Si0.5Ge0.5(100) with Si-OH and Ge-H on every dimer, zigzagging between the two sides of the row, reaction Ge-H* + Hf(NMe2)4 → Ge-Hf(NMe2)3* + HNMe2 (Hf(NMe2)4 = tetrakis(dimethylamido)hafnium), 1.22 nm² supercell by r2SCAN+rVV10 (remark: one random arrangement of the alloy) -> length of the new Hf-Ge bond in the product 2.76 Å